First-principles data

formula, symmetry, case, functional, remark, maximum S²σ/τ at 300 K [×10¹⁰ W/(m K² s)], maximum S²σ/τ at 600 K [×10¹⁰ W/(m K² s)], maximum S²σ/τ at 900 K [×10¹⁰ W/(m K² s)]
Cs2Cd(SeO3)2, R-3m, holes, r2SCAN + SOC, "The holes are so heavy that they may hop rather than move in bands, which the calculation assumes", 21, 22, 22